Relaxed structures from a DFT study of (2,4-dimethylpentadienyl)(ethylcyclopentadienyl)ruthenium adsorbed on bare RuAl(110)

They can include metastable forms and reference structures, such as a clean host or a free molecule. Learned potentials proposed many of the starting structures, and made any amorphous part.

A slab (Al32C14H20Ru33), relaxed in r2SCAN+rVV10 with the first 32 atoms held:
99
Lattice="11.9071 0 0 -5.9535 8.4196 0 0 0 30" pbc="T T F"
Al 1.488 0 5
Al 4.465 0 5
Al 7.442 0 5
Al 10.419 0 5
Ru 0 2.105 5
Ru 2.977 2.105 5
Ru 5.954 2.105 5
Ru 8.93 2.105 5
Al -1.488 4.21 5
Al 1.488 4.21 5
Al 4.465 4.21 5
Al 7.442 4.21 5
Ru -2.977 6.315 5
Ru 0 6.315 5
Ru 2.977 6.315 5
Ru 5.954 6.315 5
Ru 0 0 7.105
Ru 2.977 0 7.105
Ru 5.954 0 7.105
Ru 8.93 0 7.105
Al -1.488 2.105 7.105
Al 1.488 2.105 7.105
Al 4.465 2.105 7.105
Al 7.442 2.105 7.105
Ru -2.977 4.21 7.105
Ru 0 4.21 7.105
Ru 2.977 4.21 7.105
Ru 5.954 4.21 7.105
Al -4.465 6.315 7.105
Al -1.488 6.315 7.105
Al 1.488 6.315 7.105
Al 4.465 6.315 7.105
Ru 0.001 2.121 9.182
Ru 2.961 2.11 9.192
Ru 5.947 2.103 9.177
Ru 8.933 2.1 9.156
Al -1.48 4.222 9.216
Al 4.447 4.198 9.21
Al 7.451 4.207 9.193
Ru -2.973 6.322 9.186
Ru -0.001 6.317 9.229
Ru 2.998 6.299 9.222
Ru 5.957 6.299 9.179
Al -4.481 8.414 9.168
Al -1.472 8.417 9.205
Al 1.48 8.412 9.213
Al 4.481 8.416 9.192
Al 1.482 4.224 9.261
Ru 2.907 0.006 11.247
Al -1.478 2.089 11.201
Al 4.458 2.075 11.183
Al 7.435 2.104 11.205
Al 1.477 2.165 11.221
Al 1.552 6.315 11.242
Ru 8.965 0.061 11.28
Ru 5.963 4.203 11.259
Ru 8.903 4.172 11.274
Al -1.538 6.323 11.306
Al 7.45 6.277 11.258
Al 4.471 6.351 11.274
Ru -5.901 8.408 11.286
Ru -0.081 4.254 11.446
Ru 0.001 8.395 11.412
Ru 3.08 4.175 11.667
H -0.283 3.201 12.868
H 5.888 0.885 13.078
H 8.862 0.163 13.34
Ru 0.229 6.145 13.421
C 3.811 5.37 13.487
C 2.219 3.534 13.609
C 3.573 3.985 13.736
C -0.238 4.104 13.652
H 4.823 5.72 13.695
H 3.026 6.075 13.733
C -0.01 8.322 13.659
H 2.12 2.454 13.788
H 5.637 3.343 13.871
H -2.187 7.803 13.939
H 4.434 2.058 14.153
C 1.055 4.241 14.243
H 7.883 2.23 14.314
C 4.655 3.115 14.305
H -1.118 3.961 14.277
C -1.163 7.675 14.264
C 8.47 0.141 14.387
C 1.153 7.966 14.445
C 8.501 1.568 14.927
H 9.522 1.958 14.905
H 3.216 7.93 14.941
C -0.707 6.897 15.348
H 4.721 3.284 15.388
C 0.704 7.072 15.445
C 1.161 4.111 15.753
H 8.133 1.605 15.955
H 1.234 3.044 16.001
H -1.318 6.266 15.976
H 2.06 4.588 16.148
H 1.349 6.611 16.175
H 0.288 4.51 16.271

The free adsorbate (C14H20Ru), relaxed in r2SCAN+rVV10:
35
C14H20Ru
Ru -1.298 -0.163 -0.603
C -1.599 2.002 -0.826
C -0.477 1.804 0.02
C 0.903 2.335 -0.176
C 1.128 3.648 0.576
C -0.943 0.994 1.11
C -2.366 0.769 0.951
C -2.776 1.411 -0.254
H -1.559 2.506 -1.782
H 1.632 1.588 0.153
H 1.082 2.482 -1.245
H 0.977 3.512 1.649
H 0.428 4.414 0.239
H 2.142 4.02 0.421
H -0.343 0.661 1.946
H -3.002 0.233 1.64
H -3.775 1.455 -0.657
C 2.54 -1.065 -1.72
C 1.704 -1.341 -0.706
C 2.228 -1.369 0.701
C 0.286 -1.565 -0.975
C -0.723 -2.225 -0.205
C -0.554 -2.791 1.176
C -2.025 -2.15 -0.78
H 3.587 -0.854 -1.544
H 2.192 -1.038 -2.746
H 3.27 -1.053 0.724
H 2.169 -2.37 1.134
H 1.65 -0.706 1.349
H 0.062 -1.537 -2.053
H 0.023 -2.148 1.836
H -0.042 -3.758 1.126
H -1.531 -2.957 1.63
H -2.116 -2.195 -1.869
H -2.875 -2.551 -0.24

A slab (Al32C14H20Ru33), relaxed in rev-vdW-DF2 with the first 32 atoms held:
99
Lattice="11.9714 0 0 -5.9857 8.465 0 0 0 30.162" pbc="T T F"
Al 1.496 0 5.027
Al 4.489 0 5.027
Al 7.482 0 5.027
Al 10.475 0 5.027
Ru 0 2.116 5.027
Ru 2.993 2.116 5.027
Ru 5.986 2.116 5.027
Ru 8.978 2.116 5.027
Al -1.496 4.233 5.027
Al 1.496 4.233 5.027
Al 4.489 4.233 5.027
Al 7.482 4.233 5.027
Ru -2.993 6.349 5.027
Ru 0 6.349 5.027
Ru 2.993 6.349 5.027
Ru 5.986 6.349 5.027
Ru 0 0 7.143
Ru 2.993 0 7.143
Ru 5.986 0 7.143
Ru 8.978 0 7.143
Al -1.496 2.116 7.143
Al 1.496 2.116 7.143
Al 4.489 2.116 7.143
Al 7.482 2.116 7.143
Ru -2.993 4.233 7.143
Ru 0 4.233 7.143
Ru 2.993 4.233 7.143
Ru 5.986 4.233 7.143
Al -4.489 6.349 7.143
Al -1.496 6.349 7.143
Al 1.496 6.349 7.143
Al 4.489 6.349 7.143
Ru 0.002 2.134 9.231
Ru 2.978 2.125 9.24
Ru 5.98 2.114 9.227
Ru 8.981 2.112 9.202
Al 7.492 4.23 9.225
Ru 5.991 6.332 9.225
Ru -2.988 6.355 9.236
Al -4.504 8.46 9.208
Al 4.504 8.46 9.232
Al -1.484 4.245 9.258
Al 1.491 4.248 9.312
Al 4.467 4.222 9.254
Ru 3.012 6.331 9.274
Ru -0.001 6.35 9.283
Al -1.479 8.462 9.252
Al 1.486 8.456 9.257
Ru 2.918 0.008 11.29
Ru 9.017 0.057 11.321
Al 4.481 2.087 11.26
Al 7.479 2.109 11.283
Al 10.48 2.102 11.275
Al 1.49 2.179 11.296
Ru 6.008 4.226 11.292
Ru 8.942 4.2 11.312
Al 1.568 6.344 11.329
Al 7.486 6.32 11.344
Al 4.504 6.385 11.346
Ru -5.935 8.461 11.325
Al -1.554 6.358 11.396
Ru -0.086 4.275 11.488
Ru 0.001 8.44 11.456
Ru 3.102 4.2 11.718
H -0.283 3.216 12.926
H 5.903 0.893 13.145
H 8.87 0.176 13.41
Ru 0.212 6.182 13.485
C 3.812 5.407 13.554
C 2.219 3.564 13.665
C -0.246 4.131 13.708
C -0.031 8.368 13.722
H 2.118 2.474 13.844
C 3.579 4.014 13.8
H 4.828 5.766 13.769
H 3.013 6.111 13.796
H 5.652 3.38 13.959
H -2.225 7.861 13.99
H 4.443 2.079 14.234
H -1.133 3.978 14.335
C 1.052 4.273 14.303
C -1.195 7.723 14.321
H 7.894 2.248 14.408
C 4.66 3.147 14.386
C 8.482 0.146 14.468
C 1.131 8.008 14.517
C 8.512 1.573 15.022
H 9.541 1.964 15.012
H 3.205 7.972 15.019
C -0.748 6.941 15.412
H 4.713 3.319 15.478
C 0.67 7.11 15.516
C 1.154 4.131 15.817
H -1.369 6.31 16.043
H 8.135 1.602 16.057
H 1.24 3.055 16.061
H 2.052 4.62 16.225
H 0.267 4.517 16.338
H 1.312 6.647 16.26

A slab (Al32C14H20Ru33), relaxed in vdW-DF2 with the first 32 atoms held:
99
Lattice="12.2309 0 0 -6.1155 8.6486 0 0 0 30.816" pbc="T T F"
Al 1.528 0 5.136
Al 4.586 0 5.136
Al 7.644 0 5.136
Al 10.702 0 5.136
Ru 0 2.162 5.136
Ru 3.058 2.162 5.136
Ru 6.116 2.162 5.136
Ru 9.173 2.162 5.136
Al -1.529 4.324 5.136
Al 1.529 4.324 5.136
Al 4.586 4.324 5.136
Al 7.644 4.324 5.136
Ru -3.058 6.487 5.136
Ru 0 6.487 5.136
Ru 3.058 6.487 5.136
Ru 6.116 6.487 5.136
Ru 0 0 7.298
Ru 3.058 0 7.298
Ru 6.116 0 7.298
Ru 9.173 0 7.298
Al -1.528 2.162 7.298
Al 1.529 2.162 7.298
Al 4.586 2.162 7.298
Al 7.644 2.162 7.298
Ru -3.058 4.324 7.298
Ru 0 4.324 7.298
Ru 3.058 4.324 7.298
Ru 6.116 4.324 7.298
Al -4.586 6.487 7.298
Al -1.528 6.487 7.298
Al 1.529 6.487 7.298
Al 4.586 6.487 7.298
Al 4.611 0.001 9.444
Al 7.63 0 9.439
Ru 0.005 2.178 9.424
Ru 3.051 2.183 9.441
Ru 6.102 2.171 9.422
Ru 9.169 2.161 9.394
Al 7.651 4.328 9.441
Ru -3.046 6.493 9.434
Ru 6.12 6.476 9.421
Al -4.596 8.642 9.409
Al 4.596 8.644 9.429
Al -1.517 4.331 9.466
Al 1.514 4.335 9.52
Al 4.565 4.326 9.455
Ru 0.002 6.473 9.471
Ru 3.064 6.457 9.487
Al 10.697 2.144 11.499
Al 1.542 2.198 11.51
Al 4.562 2.153 11.52
Al 7.635 2.208 11.534
Ru -3.103 8.626 11.536
Ru 6.137 0.022 11.628
Ru 9.186 0.064 11.551
Ru 6.082 4.33 11.553
Ru 9.157 4.316 11.569
Al 7.645 6.44 11.599
Al 1.563 6.49 11.581
Al 4.594 6.537 11.571
Ru -6.067 8.638 11.568
Ru -0.062 4.335 11.738
Al -1.516 6.49 11.652
Ru 3.122 4.327 12.196
H -0.239 3.272 13.364
H 6.121 0.701 13.697
H 9.085 0.172 13.92
Ru 0.42 6.129 13.903
H 2.212 2.406 14.234
C 2.315 3.495 14.176
C -0.167 4.052 14.177
C 4 5.308 14.2
H 5.034 5.599 14.343
C 0.096 8.455 14.31
C 3.67 3.94 14.367
H 3.269 6.079 14.379
H 4.491 1.938 14.55
H 5.727 3.217 14.473
H -2.047 7.796 14.541
C 4.729 2.961 14.841
H -1.064 3.988 14.789
C 1.12 4.163 14.8
C -1.017 7.703 14.848
C 8.752 0.114 14.972
H 8.094 2.204 15.002
C 1.281 8.11 15.056
H 9.77 1.967 15.509
H 3.374 8.144 15.493
C 8.762 1.545 15.563
H 4.759 2.989 15.939
C -0.519 6.895 15.904
C 0.891 7.142 16.019
C 1.192 4.049 16.331
H -1.105 6.226 16.514
H 8.443 1.54 16.608
H 1.255 2.984 16.591
H 2.082 4.531 16.742
H 1.556 6.695 16.739
H 0.308 4.454 16.826
